Calculated properties

aq. reaction producing SiH₃Cl + SiHCl(SiH₃)₂ from Cl₂ + SiH(SiH₃)₃, undissociated species, c = 1 mol/L, pure H2O as implicit solvent only / ωB97M-V/SMD//B3LYP-D4 (remark: checked against only a few measurements) / change in Gibbs energy on reaction at 25 °C -348.5 kJ mol⁻¹ / ΔrE (electronic) -348.6 kJ mol⁻¹
the aqueous reaction HF + Si(OH)3(AsH2) → SiF(OH)3 + AsH3, undissociated molecules at 1 mol/L in pure water, no explicit solvent / ωB97M-V/SMD//B3LYP-D4 (remark: checked against only a few measurements; the continuum hydrates HF too weakly) / change in Gibbs energy on reaction at 25 °C -126.4 kJ mol⁻¹ / ΔrE (electronic) -117.8 kJ mol⁻¹
formation of InF(OH)₂(H₂O) and In(OH)₃(H₂O) from H₂O and In(OH)₂(OInF(OH)(H₂O))(H₂O) in aqueous solution, undissociated species, c = 1 mol/L, pure H2O as implicit solvent only / r2SCAN-D4/SMD//B3LYP-D4 (remark: checked against only a few measurements) / change in Gibbs energy on reaction at 25 °C 40.4 kJ mol⁻¹
aqueous reaction H3PO4 + H8O6Si4 (SMILES O[Si]1(O)O[SiH2]O[SiH2]O[SiH2]O1) → Si(OH)2(OP(O)(OH)2)(OSiH2OSiH2OSiH2OH), undissociated species, c = 1 mol/L, pure H2O as implicit solvent only / PBE0-D3(BJ)/SMD//B3LYP-D4 (remark: checked against only a few measurements) / change in Gibbs energy on reaction at 25 °C 17.9 kJ mol⁻¹
aqueous reaction H2O + H16Si10 (SMILES [SiH2]1[SiH]2[SiH2][SiH]3[SiH2][SiH]1[SiH2][SiH]([SiH2]2)[SiH2]3) → H18OSi10 (SMILES O[SiH2][SiH]1[SiH2][SiH]2[SiH2][SiH2][SiH2][SiH]([SiH2]1)[SiH2]2), undissociated species, c = 1 mol/L, pure H2O as implicit solvent only / PBE0-D3(BJ)/SMD//B3LYP-D4 (remark: checked against only a few measurements) / change in Gibbs energy on reaction at 25 °C -11.1 kJ mol⁻¹
aq. reaction producing GeH₂Cl(OH) + SH(GeH₃) from HCl + S(GeH₃)(GeH₂OH), undissociated species, c = 1 mol/L, pure H2O as implicit solvent only / ωB97M-V/SMD//B3LYP-D4 (remark: checked against only a few measurements) / change in Gibbs energy on reaction at 25 °C -32.9 kJ mol⁻¹ / ΔrE (electronic) -26.1 kJ mol⁻¹
aq. reaction producing SiF(SiH₃)(OSiH₃)₂ + H₂ from HF + SiH(SiH₃)(OSiH₃)₂, undissociated species, c = 1 mol/L, pure H2O as implicit solvent only / DLPNO-CCSD(T)/CBS//B3LYP-D4 plus ωB97M-V/SMD solvation (remark: checked against only a few measurements; the continuum hydrates HF too weakly) / change in Gibbs energy on reaction at 25 °C -125.7 kJ mol⁻¹
aqueous reaction H4F2O3Si3 (SMILES F[Si]1(F)O[SiH2]O[SiH2]O1) + H3PO4 → SiF2(OP(O)(OH)2)(OSiH2OSiH2OH), undissociated species, c = 1 mol/L, pure H2O as implicit solvent only / LC-ωPBE-D3(BJ)/SMD//B3LYP-D4 (remark: checked against only a few measurements) / change in Gibbs energy on reaction at 25 °C 9.5 kJ mol⁻¹
the aqueous reaction HOCl + SiH2(SiH3)2 → HCl + SiH2(SiH3)(OSiH3), undissociated molecules at 1 mol/L in pure water, no explicit solvent / r2SCAN-D4/SMD//B3LYP-D4 (remark: checked against only a few measurements) / change in Gibbs energy on reaction at 25 °C -394.8 kJ mol⁻¹
aqueous reaction HF + H8OSi4 (SMILES O[SiH]1[SiH2][SiH2][SiH2]1) → SiHF(OH)(SiH2SiH2SiH3), undissociated species, c = 1 mol/L, pure H2O as implicit solvent only / LC-ωPBE-D3(BJ)/SMD//B3LYP-D4 (remark: checked against only a few measurements; the continuum hydrates HF too weakly) / change in Gibbs energy on reaction at 25 °C -153.5 kJ mol⁻¹
reaction in water with H₂O and Si(OH)₃(OAs(OH)₂) as reactants and As(OH)₃ and Si(OH)₄ as products, undissociated species, c = 1 mol/L, pure H2O as implicit solvent only / LC-ωPBE-D3(BJ)/SMD//B3LYP-D4 (remark: checked against only a few measurements) / change in Gibbs energy on reaction at 25 °C -6.8 kJ mol⁻¹
aq. reaction producing CH₃COOH + GeF₂(OH)(GeH₃) from CH₃C(O)OOH + GeHF₂(GeH₃), undissociated species, c = 1 mol/L, pure H2O as implicit solvent only / DLPNO-CCSD(T)/CBS//B3LYP-D4 plus ωB97M-V/SMD solvation (remark: checked against only a few measurements) / change in Gibbs energy on reaction at 25 °C -397.7 kJ mol⁻¹